Calculated properties

| crystal | symmetry | case | theory | remark | result |
|---|---|---|---|---|---|
| gas-phase dissociative ionization e⁻ + MoCl5(OSiMe3) → MoCl5⁺ + OSiMe3 + 2 e⁻ | - | - | ωB97M-V//ωB97X-D3(BJ) | not checked against measurements | thermochemical threshold at 0 K 11.77 eV |
| gas-phase dissociative electron attachment e⁻ + TiF4(NCMe) → TiF3(NCMe)⁻ (rearranged) + F | - | NCMe: acetonitrile | B2GP-PLYP-D3(BJ)//ωB97X-D3(BJ) | not checked against measurements | thermochemical threshold at 0 K 3.40 eV |
| polar orthorhombic (Pca21) HfO$_2$ with Ce on 12.5% of the cation sites | - | (111) epitaxial film, biaxial strain of +2%, alloy modelled by one Hf$_{28}$Ce$_4$O$_{64}$ SQS, spatially uniform switching via a tetragonal structure | PBEsol | the same calculation in r2SCAN+rVV10 missed its lab check; real films switch at far lower fields | forward intrinsic coercive field (maximum-slope estimate from the switching path) 10.9 MV/cm; backward intrinsic coercive field (maximum-slope estimate from the switching path) 11.0 MV/cm |
| amorphous oxide of In and Zn in the atomic ratio 1:3 | - | O atom (bonded to 1 In and 3 Zn at 1.85 to 2.13 Å), defect-free, melt-quenched sample 6 | r2SCAN with semicore states | such values missed their lab check; a learned potential made the glass | ¹⁷O C_Q 2.76 MHz |
| clean C54-TiSi$_2$(001) | - | C atom (in C3H9Si; bonded to 3 H and Si, and to Ti of the surface) of reacted SiMe3F (split into C3H9Si (on Si and Ti) and F (on Ti)), surface concentration Γ = 0.64 nm⁻² | PBEsol ΔSCF on r2SCAN+rVV10 geometries | its lab check passed, but had no case like this; the thin slab distorts; the surface is metastable, as it has a lower form; other products may be lower | C 1s BE (vs. E$_F$, one-point calibration to experiment) 284.57 eV |
| a free-standing (-111) film of 6 cation layers cut from monoclinic (P21/c) ZrO2 | - | bare, doped with 2 La for Zr and 1 O vacancy per 44 Å² cell, dopants in the second cation layer | LDA on r2SCAN+rVV10 geometries | not checked against measurements; includes a move of the O vacancy to the surface | ΔE$_{sol}$(La) (hex. La$_2$O$_3$ in, monoclinic ZrO$_2$ out) 0.276 eV per La; dopant-induced shift in the vacuum-level step ΔE$_{vac}$ (dopant side minus far side) -0.04 eV |
| TiSi | Pnma | Mg migration by the interstitial mechanism, axes b < c < a | r2SCAN | - | QTAIM charge of Mg in the ground-state configuration 1.44 e; m_Mg, lowest-energy state 0 Bohr magnetons; relaxation volume Ω$_{rel}$ of the lowest-energy state 24.9 Å3; shortest Mg-Si distance in the lowest-energy state 2.37 Å; shortest Mg-Ti distance in the lowest-energy state 2.62 Å |
| β-Ga$_2$O$_3$ | - | F$_\text{O}$–Ti$_\text{Ga}$ complex, charge +1, spin 1/2, on the O site with 3 Ga at a mean 1.91 Å and the Ga site with 6 O at a mean 2.00 Å, about C1 symmetry, nucleus: Ga with 4 O at 1.83 to 1.88 Å, 3.45 Å from the atom with the most spin | HSE06 | rough, as it's sensitive to the k-mesh; the isotropic part lacks core polarization | smallest-magnitude principal value of the ⁶⁹Ga hyperfine tensor 17.8 MHz; intermediate-magnitude principal value of the ⁶⁹Ga hyperfine tensor 18.2 MHz; ⁶⁹Ga A-tensor eigenvalue of largest magnitude 20.4 MHz |
| diffusion of the interstitial B in bulk fluorite CoSi2 | - | - | PBEsol | not checked against measurements; the defect's lowest form includes an antisite, and might come apart; a path might leave an antisite behind; some host atoms leave their sites in the lowest form | migration energy (E$_m$) 2.40 eV |
| hydroxylated cubic bixbyite Y$_2$O$_3$(111) (3.1 bridging OH/nm²) | - | C atom (in C5H7O2; bonded to O and 2 C; one of 2 alike) of reacted acetylacetone (enol) (split into C5H7O2 (on Y) and H (on O)), surface concentration Γ = 0.52 nm⁻² | r2SCAN on r2SCAN+rVV10 geometries | other products may be lower | Bader charge on C in the ground state 0.78 e |
| regular Si-O bond near the interface of monoclinic HfO$_2$(001) on amorphous SiO$_2$ | - | 0.6 Å into the amorphous SiO2 from interface 1, total charge 0, reaction: Si-O + NH3 → Si-NH2 + H-O | HSE06 | one path at one site in one model; the bonds that change differ from those named; not checked against measurements | initial-state energy relative to the isolated neutral site and gas-phase NH$_3$ 0.00 eV; energy of the transition state with respect to the neutral site plus free NH$_3$ 1.69 eV; E$_{FS}$ relative to neutral site + NH$_3$(g) 0.37 eV |
| aminated (001) surface of monoclinic HfO$_2$ with 3.8 bridging NH$_2$ and 3.8 bridging OH groups per nm² | - | O atom (bonded to H and O, and to Hf of the surface) of intact adsorbed H2O2, surface concentration Γ = 0.95 nm⁻² | r2SCAN ΔSCF on r2SCAN+rVV10 geometries | not checked against measurements; the surface is metastable, as it has a lower form; less sure, as electrons probably drifted into a level that the hole pulls down | ΔE$_B$(O 1s) relative to gas-phase H$_2$O$_2$ (O bonded to H and O) -2.18 eV; final-state term of the O 1s core-level binding energy shift relative to the free H$_2$O$_2$ molecule, O bonded to H and O -2.66 eV |